A 2D sheet of HfSTe (#12) (2 layers thick) was studied in DFT (LDA), where its N(E) within ~0.2 eV of E_F equals 0.171 states/eV per atom.

Within PET-OMat-S (machine-learned potential), a (112̄0) slab of indium gallium phosphide (InGaP₂) (#156) (thickness t = 8.0 Å) is found to have a surface energy γ of 0.52 J/m².

Within DFT-PBEsol, SiGe₂N₄ (#11) (remark: doubtful) is found to have a formation energy of -0.54 eV per atom.

A (001) slab of beryllia (BeO) (#136) (thickness t = 8.1 Å) was studied in HSEsol, where its calculated direct gap E_g,dir equals 7.006 eV. Experimentally, bulk BeO (wurtzite, P63mc) has a band gap of 10.59 eV.

Within optB88-vdW, hafnium titanium silicide (HfTiSi₄) (#22) is found to have a N(E) within ~0.4 eV of E_F of 0.348 states/eV per atom.

Within rev-vdW-DF2, a neutral missing tellurium atom (next to 3 W) in tantalum tungsten telluride (TaWTe₄) (#187) (24-atom simulation cell) is found to have a mean radial shift ⟨Δr⟩ of the defect's first neighbours (negative if inward) of -0.213 Å and a displacement d_max of the most displaced host atom of 0.244 Å.

Within MACE-MPA-0 (machine-learned potential), the (110) surface of CsSrCl3 (Cmcm) (16.5 Å film) is found to have a surface energy γ of 0.26 J/m².

A (110) slab of cadmium metal (Cd) (#139) (thickness t = 13.6 Å) was studied in DFT (LDA), where its E_vac − E_F equals 4.23 eV. Measurements on Cd (P63/mmc) find a work function of 4.22 eV (polycrystal or average over low-index faces).